First-principles data

Compound, System, Functional, Remark, Result
"amorphous multicomponent oxide with In, Ga and Zn cations in a mole ratio of 1:3:6", "O atom (bonded to 1 In and 2 Ga; 3.53 Å from the defect) at an O vacancy holding one H (charge -1; as H on metal; the missing O was bonded to 1 In, 1 Ga and 2 Zn; nearest metals Zn at 1.9 Å, Zn at 2.0 Å, Ga at 2.0 Å, In at 2.2 Å and Zn at 2.8 Å)", HSE06 on r2SCAN geometries, "such values missed their lab check; a learned potential made the glass; it may ionize in a larger cell; metals trap two of the electrons, and in HSE06 such forms are almost never as stable as charge +1", ¹⁷O NMR quadrupolar coupling parameter C_Q 4.54 MHz
a-As2Se3, "one triplet O2 molecule, single-cell bottleneck, center-to-nearest-atom distance 1.79 Å in the pristine glass, closest approach 2.81 Å between O and Se", r2SCAN+rVV10, "a learned potential made the glass; the search can miss sites where the gas takes an electron or reacts; a lower path may be missing; the top is approximate, as no saddle converged", hop distance over the barrier 1.6 Å; largest net atomic displacement in the glass network on barrier crossing 0.7 Å; single-hop migration barrier from the shallower site (coarser settings) 0.00 eV; ΔE‡ for that one hop from the deeper to the shallower site (coarser settings) 0.14 eV
gaseous Se(NH2)(NEtMe), name: amido(ethylmethylamido)selenium, G0W0@ωB97X-D3(BJ)//ωB97X-D3(BJ), -, "E_B of occupied level 1 (numbered from the HOMO, degenerate levels grouped) 8.6 eV; E_B of occupied level 2 (numbered from the HOMO, degenerate levels grouped) 9.0 eV; E_B of occupied level 3 (numbered from the HOMO, degenerate levels grouped) 9.9 eV; E_B of occupied level 4 (numbered from the HOMO, degenerate levels grouped) 12.1 eV; E_B of occupied level 5 (numbered from the HOMO, degenerate levels grouped) 12.7 eV; E_B of occupied level 6 (numbered from the HOMO, degenerate levels grouped) 13.3 eV"
wurtzite AlN, "substitutional Ta on the Al site, charge 0, spin 1, about C3v symmetry, nucleus: Ta with 5 N at 2.04 to 2.65 Å, part of the defect and with the most spin", r2SCAN on HSE06 geometries, -, Voronoi spin population of the atom 1.275 electrons